DFT results

Sr8Ag3Ga7Ge36 [R3] (temperature: 300) was studied in Boltzmann equation in PET-MAD, on a structure that the potential relaxed and DFT didn't, where its fractional contribution of the wave-like channel to κph at room temperature from the BTE using a machine-learning potential (MLP) equals 60.13 %, its 4ph share of the total scattering rate of heat-carrying phonons at room temperature (phonon BTE with an ML potential) equals 7.0 %, its phonon mean free path at 50% cumulative lattice thermal conductivity at room temperature (BTE, machine-learning potential) equals 2.9 nm, its κL along a at room temperature (MLIP, BTE) equals 0.38 W m⁻¹ K⁻¹, its κL along b at room temperature (BTE, MLIP) equals 0.38 W m⁻¹ K⁻¹ and its lattice contribution to the c-axis thermal conductivity at room temperature from Boltzmann transport theory with a machine learning potential (MLP) equals 0.39 W m⁻¹ K⁻¹.
Within Boltzmann equation in PET-MAD, on a structure that the potential relaxed and DFT didn't, LiIrGe [I4mm] (temperature: 300) is found to have a fractional contribution of the wave-like channel to κph at room temperature from the BTE using a machine-learning potential (MLP) of 1.01 %, a 4ph share of the total scattering rate of heat-carrying phonons at room temperature (phonon BTE with an ML potential) of 4.4 %, a phonon mean free path at 50% cumulative lattice thermal conductivity at room temperature (BTE, machine-learning potential) of 16.0 nm, a κL along a at room temperature (MLIP, BTE) of 5.88 W m⁻¹ K⁻¹, a κL along b at room temperature (BTE, MLIP) of 5.88 W m⁻¹ K⁻¹ and a lattice contribution to the c-axis thermal conductivity at room temperature from Boltzmann transport theory with a machine learning potential (MLP) of 5.67 W m⁻¹ K⁻¹.
Si5C2N4 [Cmc21] (temperature: 300, grain: 20) was studied in Boltzmann equation in PET-MAD, on a structure that the potential relaxed and DFT didn't, where its fractional contribution of the wave-like channel to κph at room temperature from the BTE using a machine-learning potential (MLP) equals 0.19 %, its 4ph share of the total scattering rate of heat-carrying phonons at room temperature (phonon BTE with an ML potential) equals 1.5 %, its phonon mean free path at 50% cumulative lattice thermal conductivity at room temperature (BTE, machine-learning potential) equals 323.5 nm, its κL along a at room temperature (MLIP, BTE) equals 254.68 W m⁻¹ K⁻¹, its κL along b at room temperature (BTE, MLIP) equals 148.07 W m⁻¹ K⁻¹ and its lattice contribution to the c-axis thermal conductivity at room temperature from Boltzmann transport theory with a machine learning potential (MLP) equals 88.20 W m⁻¹ K⁻¹.
Within Boltzmann equation in PET-MAD, on a structure that the potential relaxed and DFT didn't, CaMgS2 [R-3m] (temperature: 300) is found to have a fractional contribution of the wave-like channel to κph at room temperature from the BTE using a machine-learning potential (MLP) of 2.52 %, a 4ph share of the total scattering rate of heat-carrying phonons at room temperature (phonon BTE with an ML potential) of 17.9 %, a phonon mean free path at 50% cumulative lattice thermal conductivity at room temperature (BTE, machine-learning potential) of 14.6 nm, a κL along a at room temperature (MLIP, BTE) of 8.95 W m⁻¹ K⁻¹, a κL along b at room temperature (BTE, MLIP) of 8.95 W m⁻¹ K⁻¹ and a lattice contribution to the c-axis thermal conductivity at room temperature from Boltzmann transport theory with a machine learning potential (MLP) of 10.67 W m⁻¹ K⁻¹.